Computed values

MACE-MPA-0 (machine-learned potential) predicts that MgCdHg$_{2}$Te$_{4}$ (Cm) has an E$_{f}$ of -0.4 eV atom⁻¹.
PET-OMat-S (machine-learned potential) predicts that Y2InCu3 (P4mm) has an E$_{f}$ of -0.2 eV atom⁻¹.
DFT-PBEsol gives KLiGeF$_{6}$ (P312) an E$_{f}$ of -2.8 eV atom⁻¹.
DFT-HSE06 gives CaPd$_{2}$ (Imma) an E$_{f}$ of -0.6 eV atom⁻¹.
DFT-PBEsol gives Al$_{6}$As$_{5}$N (P31m) an E$_{f}$ of -0.5 eV atom⁻¹.
DFT-PBEsol predicts that AuGaTe$_{2}$ (I$\bar{4}$2d) has an E$_{f}$ of -0.2 eV atom⁻¹.
DFT (LDA) predicts that ZrGeO4 (I41/a) (remark: doubtful: it includes the strain energy of another functional's geometry) has an E$_{f}$ of -3.0 eV atom⁻¹.
DFT-r2SCAN predicts that NaAg$_{2}$ScCl$_{6}$ (R$\bar{3}$) has an E$_{f}$ of -1.7 eV atom⁻¹.
r2SCAN+D3(BJ)-ATM predicts that Ga$_{2}$Se$_{5}$ (I4/m) has an E$_{f}$ of -0.5 eV atom⁻¹.
AM05 gives Pb6SeTe5 (C2/m) (remark: doubtful: it includes the strain energy of another functional's geometry) an E$_{f}$ of -0.4 eV atom⁻¹.
DFT-r2SCAN predicts that VCo$_{3}$S$_{4}$ (P$\bar{4}$3m) has an E$_{f}$ of -0.5 eV atom⁻¹.
r2SCAN-L gives Ti2Si3C5 (P3m1) an E$_{f}$ of -0.3 eV atom⁻¹.
r2SCAN+D3(BJ)-ATM predicts that Ba$_{2}$SnF$_{8}$ (C2/m) has an E$_{f}$ of -3.6 eV atom⁻¹.
revTPSS gives MgCa$_{2}$Pt$_{2}$ (Immm) an E$_{f}$ of -0.8 eV atom⁻¹.
DFT-PBEsol predicts that Mg$_{2}$Sc$_{3}$TiC$_{2}$Sn$_{2}$ (Fmmm) has an E$_{f}$ of -0.6 eV atom⁻¹.
rev-vdW-DF2 gives Ti3RuAl3Sn2 (P-62m) an E$_{f}$ of -0.3 eV atom⁻¹.
DFT-r2SCAN predicts that SnGe$_{4}$Se$_{4}$Te (R3m) has an E$_{f}$ of -0.2 eV atom⁻¹.
SCAN+rVV10 gives NbTaRuC (P-6m2) an E$_{f}$ of -0.4 eV atom⁻¹.
DFT-r2SCAN gives CaSrF2 (R-3m) an E$_{f}$ of -3.0 eV atom⁻¹.
DFT-r2SCAN gives HfCuIn (P6$_{3}$/mmc) an E$_{f}$ of -0.2 eV atom⁻¹.
DFT-HSE06 predicts that Ba3GeO (Imma) has an E$_{f}$ of -1.4 eV atom⁻¹.
DFT-PBEsol predicts that ZnSc$_{4}$P$_{4}$S (R3m) has an E$_{f}$ of -0.9 eV atom⁻¹.
DFT (LDA) predicts that PbSnTe$_{2}$ (R$\bar{3}$m) has an E$_{f}$ of -0.3 eV atom⁻¹.
DFT (LDA) gives AgNiIn$_{3}$ (P3m1) an E$_{f}$ of -0.1 eV atom⁻¹.